Computed values

formula	symmetry	system	theory	remark	surface energy per unit area [J m⁻²]
MnFe6Co4Al	P4/nmm	(102) surface	r2SCAN	-	2.78
(01-12) O11Sb3Tl3 surface	R-3, no. 148	-	r2SCAN	perhaps lowered by a distortion	0.85
(210) B2FeIr5Lu2 surface	P4/mbm, no. 127	-	r2SCAN	-	2.53
(051) ordered In0.3Al0.7Sb surface	C222, no. 21	-	r2SCAN+rVV10	-	0.69
(103) As4Ga2MgSi surface	I-42m, no. 121	-	r2SCAN+rVV10	-	0.93
(331) Ag4Au9 surface	Fm-3m, no. 225	-	r2SCAN	-	1.02
(112) Ru2TiV2 surface	I4/mmm, no. 139	-	r2SCAN	-	2.96
(111) HgLaPt4 surface	F-43m, no. 216	-	r2SCAN	-	1.48
(10-10) Al3La2O9Sr surface	P-3m1, no. 164	-	r2SCAN	-	1.42
(100) In4K surface	I4/mmm, no. 139	-	r2SCAN	-	0.47
Sr4HfIr2TaO12	P-1	(1-10) surface	r2SCAN	-	1.40
(110) O6SnTi2 surface	P42/mnm, no. 136	-	r2SCAN	-	0.77
(110) cristobalite-like GeSe2 surface	I-42d, no. 122	-	r2SCAN+rVV10	-	0.48
(100) G-phase Al16Co7Ti6 surface	-	-	r2SCAN	-	2.19
(112) B2CsIr2 surface	I4/mmm, no. 139	-	r2SCAN+rVV10	perhaps lowered by a distortion	0.39
GaZr3N2	P63/mmc	(10-10) surface	r2SCAN	-	1.59
(100) Cd3Na14O20Sb4 surface	P-1, no. 2	-	r2SCAN	-	0.73
(210) BeGeN2 surface	Pna21, no. 33	-	r2SCAN	-	2.29
(201) MgO9Zr4 surface	C2/m, no. 12	-	r2SCAN	may be polar	1.36
(11-2) Cu2Se3Si surface	Cc, no. 9	-	r2SCAN+rVV10	-	0.57
Sc7Ti22TaW3N33	P1	(010) surface	r2SCAN	-	1.75
(001) BaFe2Ga2O12Sr5 surface	Amm2, no. 38	-	r2SCAN+U	-	0.75
(211) GeHoPd2 surface	Pnma, no. 62	-	r2SCAN	-	1.35
Zn8Al8BiAs7S8	Cm	(001) surface	r2SCAN	may be polar	0.56